{"formula": "Hf3TiO8 (hafnium titanium oxide)", "sg": "P1", "xc": "r²SCANh", "volume [Å³ per atom]": 11}
{"formula": "VMo2N3 (vanadium molybdenum nitride)", "sg": "Pmn2_1", "xc": "PBE", "formation energy [eV per atom]": -0.6}
{"formula": "Cu2ZnSiS4", "sg": "Pmn21", "xc": "r²SCANh", "computed least direct gap [eV]": 2.53, "density [g/cm³]": 4.03, "energy above competing phases [meV/atom]": -22, "observed": "smallest direct gap 3.48 eV (wurtz-stannite, single crystal, E parallel to c, extrapolated to 0 K, piezoreflectance), density 3.94 g/cm³ (orthorhombic)"}
{"formula": "Cs3LiSn4", "sg": "Pmmn", "case": "no spin", "xc": "r²SCAN", "volume [Å³ per atom]": 45}
{"formula": "TiFe2P2 (titanium iron phosphide)", "sg": "Pnma", "xc": "r²SCAN", "formation energy [eV per atom]": -0.7}
{"formula": "ScHS", "sg": "P-6m2", "xc": "r²SCAN+rVV10", "computed band gap [eV]": 1.2}
{"formula": "CoTcCl6 (cobalt technetium chloride)", "sg": "C2/c", "xc": "r²SCAN+U", "density [g/cm³]": 3.09, "energy above competing phases [meV/atom]": -24}
{"formula": "GdPt9", "sg": "Cmmm", "xc": "PBE", "shear modulus [GPa]": 59, "Young's modulus [GPa]": 162}
{"formula": "MoHfI2Br5", "sg": "P2/c", "xc": "r²SCAN+U+rVV10", "magnetic moment [μB per atom]": 0.0}
{"formula": "NiGa2S4 (nickel gallium sulfide)", "sg": "P-3m1", "xc": "r²SCAN", "density [g/cm³]": 3.86, "energy above competing phases [meV/atom]": -31, "cohesive energy [eV/atom]": 3.91}
{"formula": "LiCuS (lithium copper sulfide)", "sg": "R3", "xc": "HSE06", "computed least direct gap [eV]": 2.92, "density [g/cm³]": 3.70, "energy above competing phases [meV/atom]": 21}
{"formula": "CaScAs2 (calcium scandium arsenide)", "sg": "R-3m", "case": "no spin", "xc": "r²SCAN", "volume [Å³ per atom]": 23}
{"formula": "Co3Fe4AlO12 (cobalt iron aluminum oxide)", "sg": "R3c", "xc": "r²SCAN+U", "largest atomic moment [μB]": 3.90, "magnetisation [T]": 0.00, "lead of parallel spins over the best other order [meV per magnetic atom]": -134}
{"formula": "MnZrF6 (manganese zirconium fluoride)", "sg": "P4_2/m", "xc": "r²SCAN+U", "formation energy [eV per atom]": -3.6}
{"formula": "Gd2Pd2O5 (gadolinium palladium oxide)", "sg": "P4_2/m", "xc": "r²SCAN", "magnetic moment [μB per atom]": 0.0}
{"formula": "GdHf3H8 (gadolinium hafnium hydride)", "sg": "Pm-3m", "xc": "r²SCAN", "computed band gap [eV]": 0.0}
{"formula": "LaRu5As3 (lanthanum ruthenium arsenide)", "sg": "Cmcm", "xc": "r²SCAN", "magnetic moment [μB per atom]": 0.0}
{"formula": "Mn2CO6Se", "sg": "Pmc2_1", "xc": "r²SCAN+U", "formation energy [eV per atom]": -1.6}
{"formula": "CuCo3O6", "sg": "R3", "xc": "PBE", "shear modulus [GPa]": 108, "Young's modulus [GPa]": 280}
{"formula": "BaCrRuH6 (barium chromium ruthenium hydride)", "sg": "I4_1md", "xc": "r²SCAN", "computed band gap [eV]": 0.0}
{"formula": "BaBiTeS2", "sg": "Pm", "xc": "HSE06", "computed band gap [eV]": 0.6}
{"formula": "NbRhB (niobium rhodium boride)", "sg": "P-62m", "xc": "r²SCAN", "density [g/cm³]": 9.29, "energy above competing phases [meV/atom]": 135, "cohesive energy [eV/atom]": 6.60, "states at Fermi level [per eV per atom]": 0.65}
{"formula": "Sr2LaVO6 (strontium lanthanum vanadium oxide)", "sg": "Cmc2_1", "xc": "PBE", "volume [Å³ per atom]": 17}
{"formula": "Ba6Zn5Al2Si7 (barium zinc aluminum silicide)", "sg": "P3m1", "xc": "r²SCAN", "formation energy [eV per atom]": -0.4}
{"formula": "CsCaSb (cesium calcium antimonide)", "sg": "P4/nmm", "xc": "HSE06", "computed least direct gap [eV]": 2.52}
{"formula": "FeCl2F", "sg": "C2", "xc": "r²SCAN+U", "density [g/cm³]": 3.25, "energy above competing phases [meV/atom]": 123}
{"formula": "ZrCrP (zirconium chromium phosphide)", "sg": "I4/mmm", "xc": "r²SCAN", "magnetic moment [μB per atom]": 0.0}
{"formula": "GdNi2B2 (gadolinium nickel boride)", "sg": "C2/c", "xc": "r²SCAN", "remark": "the magnetic order is undecided", "largest atomic moment [μB]": 7.01, "magnetisation [T]": 1.38, "size of the spin polarisation at Fermi level [%]": 2, "lead of parallel spins over the best other order [meV per magnetic atom]": 2}
{"formula": "FeNi2SbO6", "sg": "R3", "xc": "r²SCAN+U", "formation energy [eV per atom]": -1.5}
{"formula": "TiCuGaGe (titanium copper gallium germanide)", "sg": "P4/nmm", "xc": "r²SCAN+rVV10", "volume [Å³ per atom]": 15}
{"formula": "Hf5Ga3", "sg": "P63/mcm", "case": "no spin", "xc": "r²SCAN", "bulk modulus [GPa]": 128}
{"formula": "Nb3Co6Ga2Si (niobium cobalt gallium silicide)", "sg": "Immm", "xc": "r²SCAN", "magnetic moment [μB per atom]": 0.6}